cubic intermetallic Sr<sub>12</sub>Ga<sub>6</sub>Sn [Im-3] | DFT (r2SCAN) | ⟨q<sub>Bader</sub>⟩(Sr) 1.17 e | ⟨q<sub>Bader</sub>⟩(Ga) -1.66 e | ⟨q<sub>Bader</sub>⟩(Sn) -2.66 e